First-principles data

r2SCAN+rVV10 gives CsAu2PS4 (space group #23) a crystal density of 5.31 g/cm³, an energy relative to competing phases of 40 meV atom⁻¹ and a cohesive energy (E_coh) of 3.56 eV per atom.
r2SCAN+rVV10 predicts that NaSbSe2 (space group #9) has a crystal density of 4.62 g/cm³, an energy relative to competing phases of 16 meV atom⁻¹ and a cohesive energy (E_coh) of 3.07 eV per atom. Experimentally, NaSbSe2 (β, NaCl type, high-temperature modification, Fm-3m) has a density of 4.68 g/cm³ (directly measured, not X-ray density).